Computed values

CaAuB [P-6m2], on the lattice of CaIrB | HSE06 | electronic DOS in a window of about ±0.2 eV centered on the Fermi energy: 0.465 states/eV per atom
CuNiP₂Sr₂ [P6̄m2, hexagonal] | r2SCAN+rVV10 | electronic DOS in a window of about ±0.2 eV centered on the Fermi energy: 0.358 states/eV per atom
Al₃Mn₄Si [P4/mmm, tetragonal], (001)-plane biaxial strain: +2.25% | PBEsol+SOC | electronic DOS in a window of about ±0.2 eV centered on the Fermi energy: 0.880 states/eV per atom | maximum site-projected spin moment: 1.937 μ_B | maximum absolute local orbital moment: 0.047 μ_B
CuMn₅ [Cmmm, orthorhombic] | vdW-DF (remark: doubtful: the run may have ended in a false, metastable or unconverged electronic or spin state) | electronic DOS in a window of about ±0.2 eV centered on the Fermi energy: 1.449 states/eV per atom | maximum site-projected spin moment: 0.004 μ_B